First-principles data

## Ru(0001), with a full layer of H in fcc hollows, recoil ejection of H from the surface, kick along the outward normal to the H atom, which has 3 H-Ru bonds to the surface and is outermost, 1.01 nm² cell at 0 K
r2SCAN molecular dynamics results
remark: this method missed its lab check on differences between elements' cohesive energies; from the kinematics of one elastic head-on hit from behind, so not a sputtering threshold
minimum He projectile energy E_min for the threshold recoil: 4.52 eV
minimum Ne projectile energy E_min for the threshold recoil: 16.0 eV
minimum Ar projectile energy E_min for the threshold recoil: 30.3 eV
minimum Kr projectile energy E_min for the threshold recoil: 61.9 eV
minimum Xe projectile energy E_min for the threshold recoil: 96.1 eV
threshold incident electron energy E_th for knock-on ejection: 1.34 keV

## Si(100)-(2×1), with one H on each dimer atom, then modified (added HCl: 0.8 per nm²), recoil ejection of H from the surface, kick along the outward normal to the H atom, which has 1 H-Si bond to the surface and lies 0.49 Å below the highest atom, 1.18 nm² cell at 0 K
r2SCAN molecular dynamics results
remark: this method missed its lab check on differences between elements' cohesive energies; from the kinematics of one elastic head-on hit from behind, so not a sputtering threshold
minimum He projectile energy E_min for the threshold recoil: 5.59 eV
minimum Ne projectile energy E_min for the threshold recoil: 19.8 eV
minimum Ar projectile energy E_min for the threshold recoil: 37.5 eV
minimum Kr projectile energy E_min for the threshold recoil: 76.6 eV
minimum Xe projectile energy E_min for the threshold recoil: 119 eV
threshold incident electron energy E_th for knock-on ejection: 1.65 keV